Ag4TeSe2 (P1), ε_[100] = +1%, uniaxial by DFT (r2SCAN) → D(E) averaged from about 0.4 eV below to about 0.4 eV above EF 0.105 states/eV per atom
Ta2MoPd9 (P4/mmm), biaxially strained by +2.4% in the (001) plane by DFT (PBEsol) → D(E) averaged from about 0.4 eV below to about 0.4 eV above EF 0.896 states/eV per atom, spin polarization near the Fermi level 28.42 %, largest single-site spin moment (m_max) 2.233 μB, strain energy per atom 13.14 meV/atom, average in-plane stress (tensile positive) 5.596 GPa
Ba3Ni2O6 (I4/mmm) by DFT (PBEsol) → D(E) averaged from about 0.4 eV below to about 0.4 eV above EF 0.630 states/eV per atom, spin polarization near the Fermi level -0.84 %, largest single-site spin moment (m_max) 0.554 μB
ZrSnTe10 (Amm2), at 2 GPa by r2SCAN+rVV10 → D(E) averaged from about 0.4 eV below to about 0.4 eV above EF 0.345 states/eV per atom
Ni4Au2CuAgPb8 (C2/m), at 3 GPa by vdW-DF2 → D(E) averaged from about 0.4 eV below to about 0.4 eV above EF 0.545 states/eV per atom
WNi2Si3 (Pmc21) by DFT (r2SCAN) → D(E) averaged from about 0.4 eV below to about 0.4 eV above EF 0.234 states/eV per atom
Sn7Ga2O6 (C2/m) by DFT (r2SCAN) → D(E) averaged from about 0.4 eV below to about 0.4 eV above EF 0.209 states/eV per atom
Ni3Cu (Pmmn) by DFT (PBEsol) → D(E) averaged from about 0.4 eV below to about 0.4 eV above EF 1.486 states/eV per atom, spin polarization near the Fermi level -51.15 %, largest single-site spin moment (m_max) 0.486 μB